Crystal & Symmetry & System & Method & Result \\
\hline
Cr$_3$Pd$_3$C & I$\bar{4}$2d & - & DFT-PBE & E$_{form}$ 0.14 eV per atom \\
CaZn2P2 & P-3m1 & +2% biaxial strain in the (0001) plane & SCAN & electron effective mass m* 0.32 m_e \\